Compound, Space group, System, Functional, Remark, Result
silicon at the coincidence-lattice interface of rhodium (111) with the oxygen-terminated (0001) face of α-quartz SiO2, -, "one solute atom per 0.81 nm², with SiO2 strained -1.5% and -1.5% to fit a 13:4 surface-cell match at 13.9° rotation", r2SCAN, "not checked against measurements; an idealized interface, with no sites tried inside the SiO2; may depend strongly on the coverage; the host has moments that may be an artifact; the fracture surfaces are metastable; the bare oxygen-rich face may have a lower form", free-surface segregation energy from a substitutional site in bulk Rh (negative if bound) (solute on the Rh fracture surface) -1.27 eV
"H-passivated Ge(111), one H per top Ge, with 1.6 nm⁻² O added by adsorption", -, "reaction O(g) → O(surface), 1.25 nm² supercell", RPBE//r2SCAN+rVV10, r2SCAN+rVV10 missed its lab check on metals, mean reaction energy (from zero up to this coverage) -5.18 eV
amorphous In2O3, -, "In atom (bonded to 5 O; to 6 O without the defect; 2.38 Å from the defect) at an O vacancy (charge 0; the missing O was bonded to 4 In; nearest metals In at 1.9 Å, In at 2.0 Å, In at 2.4 Å, In at 2.5 Å and In at 3.6 Å)", HSE06 on r2SCAN geometries, "such values missed their lab check, which had only other elements; a learned potential made the glass; it may ionize in a larger cell", quadrupole coupling C_Q of ¹¹⁵In 144 MHz
C on Si's site with added H near the interface of SiO2 on Si0.75Ge0.25(001) strained to Si, -, 3.5 Å from interface 1 on the Si0.75Ge0.25 side, HSE06, one site in one model, "net spin moment (charge state 0) 1 μB; largest Hirshfeld spin of one atom, on Ge (charge state 0) 0.47 μB"
amorphous gallium zinc oxide with an atomic Ga:Zn ratio of 2:1, -, "O atom (bonded to 2 Ga and 2 Zn; 3.65 Å from the defect) at interstitial H (charge +1; as a hydroxyl; nearest metals Ga at 2.4 Å, Ga at 2.5 Å, Zn at 2.5 Å, Ga at 2.6 Å and Ga at 3.4 Å)", HSE06 on r2SCAN geometries, such values missed their lab check; a learned potential made the glass; includes a lasting rearrangement of the glass, quadrupole coupling C_Q of ¹⁷O 2.73 MHz
gaseous BMe2(SiMe3), -, name: dimethyl(trimethylsilyl)borane, ωB97X-D3(BJ), -, Hirshfeld charge on the B atom 0.10 e; Hirshfeld charge on each methyl ligand -0.06 e; Hirshfeld charge on the trimethylsilyl ligand 0.01 e
amorphous indium zinc oxide with an atomic In:Zn ratio of 1:2, -, "In atom (bonded to 6 O; 3.68 Å from the defect) at an O vacancy (charge 0; the missing O was bonded to 1 In and 3 Zn; nearest metals Zn at 1.6 Å, In at 1.6 Å, Zn at 2.2 Å, Zn at 2.8 Å and In at 3.3 Å)", LAK on r2SCAN geometries, "such values missed their lab check, which had only other elements; a learned potential made the glass; it may ionize in a larger cell", quadrupole coupling C_Q of ¹¹⁵In -100 MHz
α-Al2O3, R-3c, "Ge on Al's site next to Zn on Al's site, charge +1, spin 1/2, about C1 symmetry, nucleus: Al with 6 O at 1.85 to 1.95 Å, 1.86 Å from the atom with the most spin", HSE06, the isotropic part lacks core polarization, isotropic ²⁷Al hyperfine coupling a -10.8 MHz; axial ²⁷Al hyperfine coupling b (A∥ = a + 2b) -0.42 MHz
exchange reaction In(CH3)3(g) + SiCl(CH3)3(g) → In(CH3)2Cl(g) + Si(CH3)4(g), -, -, transition-state theory with Eckart tunneling on ωB97M-V//ωB97X-D3(BJ), not checked against measurements, "log10 of the reaction probability per collision (100 °C, high-pressure limit) -24.1; log10 of the reaction probability per collision (200 °C, high-pressure limit) -20.4; log10 of the reaction probability per collision (300 °C, high-pressure limit) -17.9; log10 of the reaction probability per collision (400 °C, high-pressure limit) -16.2"
Mg-doped monoclinic Hf0.75Zr0.25O2 (P21/c) with Mg on 3.12% of cation sites and charge-compensating vacancies on 1.56% of O sites, -, "fully relaxed Hf23Zr8MgO63 supercell, one special quasi-random structure", HSE06 on r2SCAN+rVV10 geometries, not checked against measurements, energy relative to the polar Pca21 phase -66.7 meV per formula unit
"slab of orthorhombic Hf0.5Zr0.5O2 between the (001) faces of two tungsten electrodes, with a further 6.0 O atoms per square nanometre", -, O atom (bonded to 2 Zr at 2.06 to 2.49 Å and 2 Hf at 2.16 to 2.23 Å; 2.3 Å from the defect's centre; 4.3 Å into the orthorhombic Hf0.5Zr0.5O2 from the electrode's outer plane that the polarization points towards) at an O vacancy (2.1 Å into the orthorhombic Hf0.5Zr0.5O2 from the electrode's outer plane that the polarization points towards) in a stack, LAK ΔSCF on r2SCAN geometries, "atoms' shifts narrowly missed their lab check; one small model of the interface; the stack has a lower, rebuilt form; the shift's zero is unsure by a few tenths of an eV", core-level O 1s binding-energy shift (relative to the mean line 3 to 5.5 Å from the metal in the orthorhombic Hf0.5Zr0.5O2 without the defect) 0.58 eV
BN, "F-43m, no. 216", "recoiling B atom, single 35.7 eV recoil event in a 184-atom cell at 0 K, 4-fold N coordination, launched ~3° from [100] and 53° from the vector to a bonded neighbour, initial line of flight passing 0.2 Å from the B atom 3.6 Å ahead", r2SCAN molecular dynamics, -, potential energy over the perfect crystal's (at 22.55 fs) 22.67 eV; potential energy over the perfect crystal's (at 34.87 fs) 26.52 eV; potential energy over the perfect crystal's (at 51.11 fs) 24.60 eV; potential energy over the perfect crystal's (at 77.44 fs) 23.86 eV; potential energy over the perfect crystal's (at 115.86 fs) 23.62 eV; potential energy over the perfect crystal's (at 172.32 fs) 21.52 eV
CaF2(111), -, "reaction Ca* + F* + HNMe2(g) → Ca(NMe2)* + HF(g) at a top Ca atom (originally bonded to 7 F), 1.52 nm² cell", rev-vdW-DF2//r2SCAN+rVV10, not checked against measurements, reaction energy of the ligand's uptake 2.19 eV
"interstitial fluorine in an amorphous ZrO2 stack between TiN(001) electrodes, enriched by 5.2 O per nm²", -, "distance to the outermost electrode plane 2.4 Å, interface 1, sheet density 8.6×10¹³ cm⁻²", PBEsol, one site in one model; only metastable here; includes a wider rearrangement of the stack; not checked against measurements, formation energy at the electrode's Fermi level (against F2 molecules) -1.89 eV
amorphous In-Ga-Zn-O (In:Ga:Zn = 3:1:1), -, "O atom (bonded to 2 In and 2 Zn; 2.56 Å from the defect) at interstitial H (charge +1; as a hydroxyl; nearest metals Zn at 2.3 Å, Zn at 2.5 Å, In at 2.6 Å, In at 2.8 Å and In at 2.8 Å)", r2SCAN, such values missed their lab check; a learned potential made the glass; includes a lasting rearrangement of the glass, quadrupole coupling C_Q of ¹⁷O -2.83 MHz; field-gradient asymmetry η 0.67
polar Pca2₁ HfO2 with cation-site fractions of 6.25% Al and 6.25% Ta, -, "(001) film, -2% biaxial strain, Hf28Al2Ta2O64 SQS cell, homogeneous polarization switching via the tetragonal phase", r2SCAN, not checked against measurements, "switching barrier 71.4 meV per formula unit; energy of the reversed state relative to the start, with the dopants left in place 2.0 meV per formula unit; spontaneous polarization (half the charge switched along c) 54.8 μC/cm²"